rev-vdW-DF2 run on an adlayer of SiH on Si-terminated PtSi(011) (axes b < a < c), 1.58 nm² cell (remark: not checked against measurements; the surface itself rearranges; a forced packing, past saturation) finished: E_f per adsorbate at 12.7 nm⁻² (average, referenced to SiH4(g) and H2(g)) = -0.07 eV
optB88-vdW//rev-vdW-DF2 run on CHC-covered Si-terminated C54-TiSi2(111), in-plane cell area 1.36 nm² (remark: not checked against measurements; the surface itself rearranges; a forced packing, past saturation) finished: E_f per adsorbate at 12.5 nm⁻² (average, referenced to CH4(g) and H2(g)) = 3.67 eV
optB88-vdW//rev-vdW-DF2 run on atomic P adlayer on Si-terminated tetragonal MoSi2(112), in-plane cell area 1.24 nm² (remark: not checked against measurements) finished: E_f per adsorbate at 0.8 nm⁻² (average, referenced to PH3(g) and H2(g)) = -1.10 eV, E_f per adsorbate at 2.4 nm⁻² (average, referenced to PH3(g) and H2(g)) = -1.13 eV, E_f per adsorbate at 4.8 nm⁻² (average, referenced to PH3(g) and H2(g)) = -0.86 eV
r2SCAN+rVV10//rev-vdW-DF2 run on N adlayer on the Ru(10-15) surface, in-plane cell area 1.35 nm² finished: adsorbate formation energy averaged over the layer, 0.7 nm⁻², with the chemical potential set by N2(g) = -1.29 eV, adsorbate formation energy averaged over the layer, 3.0 nm⁻², with the chemical potential set by N2(g) = -1.09 eV, adsorbate formation energy averaged over the layer, 5.9 nm⁻², with the chemical potential set by N2(g) = -0.91 eV, adsorbate formation energy averaged over the layer, 8.9 nm⁻², with the chemical potential set by N2(g) = -0.63 eV, adsorbate formation energy averaged over the layer, 11.8 nm⁻², with the chemical potential set by N2(g) = -0.37 eV
RPBE//rev-vdW-DF2 run on an adlayer of N(CH3)2 on Si-terminated ZrSi2(021) (axes c < a < b), 0.92 nm² cell (remark: not checked against measurements; the surface itself rearranges; a forced packing, past saturation) finished: coverage-dependent average formation energy per adsorbate, θ = 6.6 nm⁻², relative to CH4, NH3 and H2 in the gas phase = 3.28 eV
r2SCAN+rVV10//rev-vdW-DF2 run on CN overlayer on RhAl(110) with both Al and Rh exposed, in-plane cell area 1.01 nm² (remark: not checked against measurements; at best metastable in rev-vdW-DF2; lies above a mixture of thinner and denser layers in rev-vdW-DF2; may be far too high, as forms that rebuild the surface were set aside) finished: coverage-dependent average formation energy per adsorbate, θ = 12.9 nm⁻², relative to CH4, NH3 and H2 in the gas phase = 3.77 eV
r2SCAN+rVV10//rev-vdW-DF2 run on layer of NH2 adsorbed on the silicon-terminated (210) face of TiSi (indexed with b < c < a), in-plane cell area 0.97 nm² (remark: not checked against measurements) finished: E_f per adsorbate at 1.0 nm⁻² (average, referenced to NH3(g) and H2(g)) = -0.74 eV, E_f per adsorbate at 4.1 nm⁻² (average, referenced to NH3(g) and H2(g)) = -0.63 eV, E_f per adsorbate at 6.2 nm⁻² (average, referenced to NH3(g) and H2(g)) = -0.50 eV, E_f per adsorbate at 8.2 nm⁻² (average, referenced to NH3(g) and H2(g)) = -0.46 eV, E_f per adsorbate at 12.3 nm⁻² (average, referenced to NH3(g) and H2(g)) = -0.25 eV, E_f per adsorbate at 13.3 nm⁻² (average, referenced to NH3(g) and H2(g)) = -0.19 eV
r2SCAN+rVV10//rev-vdW-DF2 run on adlayer of Me-amd on Al-terminated RuAl(100), 1.61 nm² cell, Me-amd: N,N'-dimethylacetamidinate (remark: not checked against measurements; a forced packing, past saturation) finished: coverage-dependent average formation energy per adsorbate, θ = 4.3 nm⁻², relative to CH4, NH3 and H2 in the gas phase = 3.66 eV
r2SCAN+rVV10//rev-vdW-DF2 run on an adlayer of Cp on Si-terminated NiSi2(111), 1.15 nm² cell (remark: not checked against measurements; a forced packing, past saturation) finished: E_f per adsorbate at 6.1 nm⁻² (average, referenced to CH4(g) and H2(g)) = 6.96 eV
optB88-vdW//rev-vdW-DF2 run on OH overlayer on Mo(321), in-plane cell area 1.11 nm² (remark: at best metastable in rev-vdW-DF2) finished: E_f per adsorbate at 16.2 nm⁻² (average, referenced to H2O(g) and H2(g)) = -1.30 eV
rev-vdW-DF2 run on atomic W adlayer on Si-terminated tetragonal WSi2(112), in-plane cell area 1.24 nm² (remark: not checked against measurements) finished: average formation energy per adsorbed species at 0.8 per square nanometre, referred to solid tungsten = 1.45 eV, average formation energy per adsorbed species at 17.7 per square nanometre, referred to solid tungsten = 0.88 eV, average formation energy per adsorbed species at 19.3 per square nanometre, referred to solid tungsten = 0.93 eV
r2SCAN+rVV10//rev-vdW-DF2 run on layer of Co adatoms on the Co/Si-terminated (110) surface of CoSi2, in-plane cell area 1.21 nm² (remark: not checked against measurements; lies above a mixture of thinner and denser layers in rev-vdW-DF2) finished: average formation energy per adsorbed species at 7.4 per square nanometre, referred to solid cobalt = -0.25 eV
optB88-vdW//rev-vdW-DF2 run on I adlayer on the mixed Si/Ti-terminated Ti5Si3(0001) surface, in-plane cell area 1.44 nm² (remark: not checked against measurements; its magnetic state may differ from rev-vdW-DF2's) finished: adsorbate formation energy averaged over the layer, 4.2 nm⁻², with the chemical potential set by I2(g) = -2.11 eV, adsorbate formation energy averaged over the layer, 6.3 nm⁻², with the chemical potential set by I2(g) = -1.79 eV, adsorbate formation energy averaged over the layer, 7.6 nm⁻², with the chemical potential set by I2(g) = -1.48 eV, adsorbate formation energy averaged over the layer, 9.0 nm⁻², with the chemical potential set by I2(g) = -1.20 eV
RPBE//rev-vdW-DF2 run on adlayer of acac on Si-terminated MnP-type RhSi(011) (axes b < a < c), 1.58 nm² cell, acac: acetylacetonate (remark: not checked against measurements) finished: coverage-dependent average formation energy per adsorbate, θ = 0.6 nm⁻², relative to CH4, H2O and H2 in the gas phase = 5.53 eV, coverage-dependent average formation energy per adsorbate, θ = 1.3 nm⁻², relative to CH4, H2O and H2 in the gas phase = 5.83 eV, coverage-dependent average formation energy per adsorbate, θ = 1.9 nm⁻², relative to CH4, H2O and H2 in the gas phase = 5.86 eV, coverage-dependent average formation energy per adsorbate, θ = 2.5 nm⁻², relative to CH4, H2O and H2 in the gas phase = 5.96 eV, coverage-dependent average formation energy per adsorbate, θ = 3.2 nm⁻², relative to CH4, H2O and H2 in the gas phase = 6.22 eV
optB88-vdW//rev-vdW-DF2 run on layer of adsorbed NH on silicon-terminated Mo5Si3 (110), in-plane cell area 1.01 nm² (remark: not checked against measurements; the surface itself rearranges) finished: E_f per adsorbate at 11.9 nm⁻² (average, referenced to NH3(g) and H2(g)) = -0.37 eV, E_f per adsorbate at 13.9 nm⁻² (average, referenced to NH3(g) and H2(g)) = -0.27 eV, E_f per adsorbate at 16.9 nm⁻² (average, referenced to NH3(g) and H2(g)) = -0.16 eV
optB88-vdW//rev-vdW-DF2 run on an adlayer of CN on Rh(211), 1.07 nm² cell (remark: the surface itself rearranges; may be far too high, as forms that rebuild the surface were set aside) finished: coverage-dependent average formation energy per adsorbate, θ = 12.2 nm⁻², relative to CH4, NH3 and H2 in the gas phase = 2.62 eV
rev-vdW-DF2 run on N(CH3)2 overlayer on CoSi(100) with both Co and Si exposed, in-plane cell area 1.17 nm² (remark: not checked against measurements; the surface itself rearranges; a forced packing, past saturation) finished: coverage-dependent average formation energy per adsorbate, θ = 6.8 nm⁻², relative to CH4, NH3 and H2 in the gas phase = 2.20 eV
RPBE//rev-vdW-DF2 run on atomic fluorine adsorbed as a layer on Al-terminated Al3Ta(110), in-plane cell area 1.4 nm² (remark: not checked against measurements; the surface itself rearranges) finished: adsorbate formation energy averaged over the layer, 10.8 nm⁻², with the chemical potential set by F2(g) = -4.05 eV
r2SCAN+rVV10//rev-vdW-DF2 run on Br adlayer on the mixed N/Ti-terminated TiN(100) surface, in-plane cell area 1.07 nm² (remark: not checked against measurements) finished: adsorbate formation energy averaged over the layer, 7.5 nm⁻², with the chemical potential set by Br2(g) = -2.05 eV, adsorbate formation energy averaged over the layer, 8.4 nm⁻², with the chemical potential set by Br2(g) = -1.94 eV, adsorbate formation energy averaged over the layer, 9.3 nm⁻², with the chemical potential set by Br2(g) = -1.72 eV, adsorbate formation energy averaged over the layer, 11.2 nm⁻², with the chemical potential set by Br2(g) = -1.43 eV
rev-vdW-DF2 run on Al adlayer on the Ir(211) surface, in-plane cell area 1.09 nm² (remark: not checked against measurements) finished: average formation energy per adsorbed species at 0.9 per square nanometre, referred to solid aluminum = -2.32 eV, average formation energy per adsorbed species at 3.7 per square nanometre, referred to solid aluminum = -2.23 eV, average formation energy per adsorbed species at 5.5 per square nanometre, referred to solid aluminum = -2.08 eV, average formation energy per adsorbed species at 7.3 per square nanometre, referred to solid aluminum = -1.92 eV, average formation energy per adsorbed species at 11.0 per square nanometre, referred to solid aluminum = -1.72 eV, average formation energy per adsorbed species at 14.6 per square nanometre, referred to solid aluminum = -1.26 eV
r2SCAN+rVV10//rev-vdW-DF2 run on CH3C overlayer on CoAl(110) with both Al and Co exposed, in-plane cell area 0.91 nm² (remark: not checked against measurements; the slab's lower magnetic state isn't used) finished: E_f per adsorbate at 1.1 nm⁻² (average, referenced to CH4(g) and H2(g)) = 1.27 eV, E_f per adsorbate at 2.2 nm⁻² (average, referenced to CH4(g) and H2(g)) = 1.25 eV, E_f per adsorbate at 3.3 nm⁻² (average, referenced to CH4(g) and H2(g)) = 1.25 eV, E_f per adsorbate at 4.4 nm⁻² (average, referenced to CH4(g) and H2(g)) = 1.23 eV
r2SCAN+rVV10//rev-vdW-DF2 run on adlayer of MoCp on Si-terminated Mo3Si(110), in-plane cell area 1.35 nm² (remark: not checked against measurements; at best metastable in rev-vdW-DF2; a forced packing, past saturation) finished: integral formation energy per adsorbate at 5.9 nm⁻², Mo(s)/CH4(g)/H2(g) references = 7.55 eV
RPBE//rev-vdW-DF2 run on H adatoms on the Si-terminated (011) surface of IrSi (axes b < a < c), in-plane cell area 1.57 nm² (remark: not checked against measurements) finished: adsorbate formation energy averaged over the layer, 0.6 nm⁻², with the chemical potential set by H2(g) = -0.23 eV, adsorbate formation energy averaged over the layer, 7.6 nm⁻², with the chemical potential set by H2(g) = -0.37 eV, adsorbate formation energy averaged over the layer, 10.2 nm⁻², with the chemical potential set by H2(g) = -0.39 eV, adsorbate formation energy averaged over the layer, 12.7 nm⁻², with the chemical potential set by H2(g) = -0.33 eV, adsorbate formation energy averaged over the layer, 17.8 nm⁻², with the chemical potential set by H2(g) = -0.19 eV
r2SCAN+rVV10//rev-vdW-DF2 run on an adlayer of atomic C on Al-terminated NiAl(100), 1.0 nm² cell (remark: not checked against measurements; the surface itself rearranges; at best metastable in rev-vdW-DF2) finished: E_f per adsorbate at 10.0 nm⁻² (average, referenced to CH4(g) and H2(g)) = 2.06 eV